First-principles data

HISS gives oxygen-vacancy–nitrogen complex near the interface of an amorphous HfO2 film on amorphous In2O3 (1.3 Å into the amorphous In2O3 from interface 1) (remark: one site in one model; one charge is only metastable; the glass itself may hold the carrier; includes a wider rearrangement of the stack; the same calculation in HSE06 missed its lab check) a Fermi level above the amorphous In2O3 VBM at which charge states +1 and 0 have equal formation energy of 3.20 eV.
HSE06 ΔSCF on r2SCAN+rVV10 geometries gives a surface As atom (bonded to 2 Ga and In; 0.2 Å below the surface's top heavy atom; one of 3 alike) of clean In0.5Ga0.5As(110) (remark: its lab check passed, but had no case like this; the alloy is an ordered stand-in) an As 3d5/2 CLS relative to the substrate component of -0.19 eV.
r2SCAN meta-GGA predicts that SnO2 (P42/mnm) with P on 4.17% of the Sn sites (1.1×10²¹ cm⁻³) (periodic array of neutral dopants, at the undoped r2SCAN lattice, no spin-orbit coupling) (remark: not checked against measurements) has a Fermi level position above the CBM of 1.318 eV.
CCSD(T)//ωB97X-D3(BJ) predicts that the gas-phase dissociative electron attachment e⁻ + Ga(OMe) → Ga⁻ + OCH3 (remark: not checked against measurements; an atom's spin-orbit lowering may be too small) has a thermochemical onset at 0 K of 3.89 eV.
ωB97M-V//ωB97X-D3(BJ) gives the gas-phase ligand exchange via proton transfer TiCl4 + CH3CH(CH3)OH → Ti(CH3CH(CH3)O)Cl3 + HCl an Eckart tunneling coefficient of the highest-lying transition state at 100 °C of 1.6, an Eckart tunneling coefficient of the highest-lying transition state at 200 °C of 1.3, an Eckart tunneling coefficient of the highest-lying transition state at 300 °C of 1.2 and an Eckart tunneling coefficient of the highest-lying transition state at 400 °C of 1.2.
rev-vdW-DF2 predicts that the surface reaction TiHCl3(ads) + H(ads) → TiCl3(ads) + H2(ads) on γ-TiAl(110), Al-terminated (remark: the saddle is only one stage's, and another may be higher; DFT didn't follow the whole path) has a r(Ti···H) of the scissile bond in the transition structure of 1.82 Å, a d_TS(H–H) of the forming bond of 1.29 Å, a ν_imag of the transition state (magnitude, slab frozen) of 590 1/cm, a Bader charge on the adsorbate in the transition state (net) of -1.72 e and a zero-point vibrational energy correction to the forward reaction barrier of -0.06 eV.
r2SCAN+rVV10 predicts that vacancy-compensated Pb-doped Pca2₁ Hf0.5Zr0.5O2, Pb on 9.38% of cation sites and vacancies on 4.69% of O sites (stress-free, one quasi-random Zr15Hf14Pb3O61 cell) has an average volume per cation of 34.19 Å³ and an average polar distortion amplitude per anion, measured from the fluorite positions of 0.275 Å.
scalar-relativistic r2SCAN predicts that an isolated pair of neutral P and Ge atoms (lowest electronic state found) has a highest occupied one-electron energy level at an internuclear separation of 0.2 Å of -4.60 eV, a highest occupied one-electron energy level at an internuclear separation of 0.25 Å of -3.63 eV, a highest occupied one-electron energy level at an internuclear separation of 0.3 Å of -3.13 eV, a highest occupied one-electron energy level at an internuclear separation of 0.35 Å of -3.27 eV, a highest occupied one-electron energy level at an internuclear separation of 0.4 Å of -3.53 eV and a highest occupied one-electron energy level at an internuclear separation of 0.45 Å of -2.83 eV.
rev-vdW-DF2 on r2SCAN+rVV10 geometries gives the reaction Si-O + HF → Si-F + H-O of one molecule with one Si-O bond in hydrogen-free a-SiOC containing 9 at.% carbon (Si42C10O64 cell) (at one 1.63 Å bond picked as typical, with the attacked Si bonded to 4 O, and the leaving O to 2 Si at an angle of 134° to the bond) (remark: the same calculation in r2SCAN+rVV10 missed its lab check on reaction energies; the glass is a bond-switching model; the attacked bond doesn't fully break) a net reaction energy E_rxn (reference: molecule in vacuum and empty glass matrix, negative values favorable) of 0.24 eV.
HSE06 hybrid DFT gives oxygen vacancy in low-density amorphous InGaZnO4 (5.53 g/cm³) (168-atom sample no. 7) (remark: a learned potential made the glass; not checked against measurements) a long-range migration barrier from the lowest-energy site, charge state +2 of 1.69 eV.
HSE06-D3(BJ)//r2SCAN+rVV10 predicts that tetrakis(dimethylamido)hafnium adsorbed on a full inhibitor layer of trimethoxy(phenyl)silane (bound by SiPh(OMe)3 + H* → SiC8H11O2* + CH4O; 2.1 per nm²) on amorphous SiO2 with 4.1×10¹⁴ OH/cm² (1.45 nm² cell) (remark: not checked against measurements; one patch of a glass that a learned potential made; the slab has a lower form) has a non-dissociative adsorption energy (negative if bound) of -0.90 eV.
HISS + transition-state theory with a kT/h prefactor predicts that an N vacancy near the interface of SiO2 on GaN(1-100) (0.5 Å into the GaN from interface 1, total charge +1, reaction: the N vacancy + H2 → 2 H on its cations) (remark: one path at one site in one model; may include a change elsewhere in the stack; the reactants have a lower arrangement; the start differs between HSE06 and r2SCAN; not checked against measurements) has a log10 k_f (k_f in s⁻¹, ZPE-corrected) at 125 °C of 8.0 and a log10 k_f (k_f in s⁻¹, ZPE-corrected) at 400 °C of 10.2.
r2SCAN+rVV10 with PBEsol's Born charges and ε∞ predicts that rutile TiO2 with 5 Hf for Ti in 8 formula units (one quasi-random cell, stress-free, space group Imm2, the ideal rutile cell's axes a ≤ b, single domain at 0 K and fixed strain) (remark: this method missed its lab check; the cell is polar, so this may be a frozen ferroelectric's response; undoped rutile TiO2 comes out much too soft) has a Tr(ε_static)/3 of 42.5, a static dielectric constant ε_0 in the a direction of 39.2, a static permittivity in the b direction of 39.2 and a static permittivity ε_c of 49.2.
rev-vdW-DF2 on r2SCAN+rVV10 geometries predicts that one HCl molecule in organosilicate glass (SiCOH) with 25% of the bridging O atoms replaced by CH2 (Si32C16O48H32 supercell) (at one cell's lowest site, centred 3.13 Å from the nearest atom of the undisturbed glass, closest contact H to O 1.82 Å) (remark: not checked against measurements; the glass is a bond-switching model) has a gas insertion energy E_ins (w.r.t. the free gas, negative for binding) of -0.50 eV.
r2SCAN-D4//PBE0-D3(BJ) gives the gas-phase reaction SiH3(SMe) → SiH3 + SMe (remark: not checked against measurements) a bond dissociation enthalpy at 298 K of 330.7 kJ/mol.
ωB97M-V//ωB97X-D3(BJ) gives dissociative electron capture by NiCl to give Ni + Cl⁻ in the gas phase (remark: not checked against measurements; the double hybrid and the other functionals disagree; an electronic state is unsure) a thermochemical onset at 0 K of 0.41 eV.
r2SCAN meta-GGA gives an In atom (with a share of the trapped electrons; neighbours O at 2.15, 2.17, 2.18, 2.22 and 2.29 Å; nearest metal In at 2.94 Å; 1.89 Å from the defect) at an O vacancy holding one H (charge -1; as H on metal; the missing O was bonded to 2 In and 2 Zn; nearest metals In at 1.6 Å, In at 1.9 Å, In at 2.5 Å, Zn at 2.5 Å and Zn at 2.8 Å) in amorphous oxide with a metal composition of In:Ga:Zn = 5:1:6 (remark: a learned potential made the glass; it may ionize in a larger cell; metals trap two of the electrons, and in HSE06 such forms are almost never as stable as charge +1; includes a lasting rearrangement of the glass) a gain ΔN_s in sphere-integrated s-state occupation, referenced to the same atom in the defect-free system of 0.06.
HSE06 on r2SCAN geometries gives an O atom (bonded to 4 Zn; 3.01 Å from the defect) at an O vacancy (charge 0; the missing O was bonded to 2 Ga and 1 Zn; nearest metals Zn at 1.6 Å, Ga at 1.6 Å, Ga at 2.7 Å, Zn at 3.7 Å and Ga at 3.7 Å) in gallium zinc oxide (amorphous, 1 Ga per 1 Zn) (remark: such values missed their lab check; a learned potential made the glass) a ¹⁷O NMR quadrupolar coupling parameter C_Q of 1.59 MHz.
r2SCAN meta-GGA gives the V_Al–Cl complex in titanium trialuminide in I4/mmm, tetragonal (the lowest of the inequivalent Al sites) (remark: not checked against measurements) a log10 of the vacancy concentration per host atom required to trap 50% of the Cl at 100 °C of -67.1, a log10 of the vacancy concentration per host atom required to trap 50% of the Cl at 400 °C of -37.5 and a log10 of the vacancy concentration per host atom required to trap 50% of the Cl at 800 °C of -23.7.
ωB97M-V//ωB97X-D3(BJ) gives the gas-phase proton-transfer reaction TiCl4 + CH3OH → Ti(CH3O)Cl3 + HCl (remark: this method missed its lab check on transition metals' reaction enthalpies) an enthalpy of reaction at 298 K of -22.2 kJ/mol, a reaction Gibbs energy Δ_rG at 100 °C and 1 bar of -23.2 kJ/mol, a reaction Gibbs energy Δ_rG at 200 °C and 1 bar of -22.6 kJ/mol, a reaction Gibbs energy Δ_rG at 300 °C and 1 bar of -21.9 kJ/mol and a reaction Gibbs energy Δ_rG at 400 °C and 1 bar of -21.3 kJ/mol.
detailed balance with unit sticking on rev-vdW-DF2 gives WO2Br2 adsorbed on W(110) (remark: this method missed its lab check on binding energies; a bond is so stretched that an adsorbate may be little more than its pieces) a log₁₀ of the desorption rate coefficient in s⁻¹ at 200 °C of -31.8, a log₁₀ of the desorption rate coefficient in s⁻¹ at 300 °C of -23.1 and a log₁₀ of the desorption rate coefficient in s⁻¹ at 400 °C of -17.1.
harmonic transition-state theory on RPBE//rev-vdW-DF2 gives *SiF3 → *SiF2 + *F over Rh(211) a log10 of the forward rate constant in s⁻¹ at 200 °C of 2.6, a log10 of the forward rate constant in s⁻¹ at 300 °C of 4.4, a log10 of the forward rate constant in s⁻¹ at 400 °C of 5.6 and a log₁₀(k_−1/s⁻¹), reverse step, per site with θ = 1 for each reacting adsorbate, T = 300 °C of 7.9.
CCSD(T)//ωB97X-D3(BJ) predicts that the gas-phase electron-impact reaction e + Ru(OAc) → Ru + OAc⁺ + 2e with rearrangement of the cation (remark: not checked against measurements; an atom's spin-orbit lowering may be too small) has a thermochemical onset at 0 K of 11.34 eV.
GGA-PBEsol gives wurtzite AlN co-doped with B (8.33% of cation sites) and Lu (8.33% of cation sites) (stress-free, one quasi-random Al40B4Lu4N48 cell) (remark: the same calculation in r2SCAN+rVV10 missed its lab check) an ε_∞ perpendicular to c of 4.95 and a high-frequency dielectric constant parallel to the c axis of 5.11.
r2SCAN-D4/SMD//B3LYP-D4 predicts that the HF + Si(OH)2(OSiH3)(CH2NH2) reaction yielding SiF(OH)2(CH2NH2) + SiH3(OH) in water (undissociated molecules at 1 mol/L in pure water, no explicit solvent) (remark: checked against only a few measurements; the continuum hydrates HF too weakly) has a Gibbs free energy of reaction at 25 °C of -42.2 kJ/mol.
LC-ωPBE-D3(BJ)/SMD//B3LYP-D4 predicts that the aqueous cleavage of the Si-Si bond of SiH(SiH3)2-SiH3 (a cluster model of silicon) by H3PO4 (3 further explicit waters, etchant at 1 mol/L, direct path with no adduct) (remark: this method missed its lab check; the change with temperature is unreliable) has a log10 of the pseudo-first-order Eyring rate constant per bond in s⁻¹ at 80 °C and 1 mol/L etchant of -11.7 and a log10 of the pseudo-first-order Eyring rate constant per bond in s⁻¹ at 160 °C and 1 mol/L etchant of -9.1.
DD-PBE0 on r2SCAN geometries gives interstitial In in a bond-switching model of normal-density amorphous SiO2 (charge +1, Fermi level at mid-gap, mean over cells' lowest sites) (remark: not checked against measurements; the glass is a bond-switching model) a solution energy relative to a free In atom of -2.39 eV.
r2SCAN meta-GGA predicts that a Ga atom (bonded to 5 O; 2.44 Å from the defect) at interstitial H (charge -1; as H on metal; nearest metals Ga at 1.6 Å, Ga at 2.4 Å, Ga at 2.6 Å, Ga at 2.9 Å and Ga at 2.9 Å) in am-Ga2O3 (remark: such values missed their lab check; a learned potential made the glass; the structure isn't a minimum in HSE06; usually not the lowest form at this charge) has a ⁷¹Ga NMR quadrupolar coupling parameter C_Q of 19.0 MHz and a quadrupolar asymmetry parameter η_Q of 0.81.
PBEsol on r2SCAN geometries gives an extra Cd atom in organosilicate glass (SiCOH), CH2 bridge fraction 25% (charge 0, mean over cells' lowest sites) (remark: not checked against measurements; the glass is a bond-switching model) an E_sol vs. bulk Cd of 1.12 eV and a solution energy relative to a free Cd atom of -0.08 eV.
HSE06 hybrid DFT predicts that Ge on Sn's site in free-standing monolayer SnO (remark: such sites, shapes and spins missed their lab check) has a μ_spin, net, at charge 0 of 0.0 Bohr magnetons, a Ge–O bond length to the nearest neighbor (q = 0) of 1.94 Å, a Bader net charge on germanium in charge state 0 of 1.31 e, a μ_spin, net, at charge -1 of 1 Bohr magnetons, a Ge–O bond length to the nearest neighbor (q = -1) of 1.87 Å and a Bader net charge on germanium in charge state -1 of 1.30 e.
PBEsol at r2SCAN's lattice gives the (N_O + Ba_Hf) complex in monoclinic hafnia in P2_1/c, monoclinic (charge +2, at a 3-fold site of O, C1 symmetry) a ⟨d(N–O)⟩ over 2 O neighbors of the defect N of 1.361 Å.
ωB97X-D3(BJ) gives gaseous CClI⁻ (doublet, anion of: chloroiodomethylene) a ZPVE of 0.072 eV.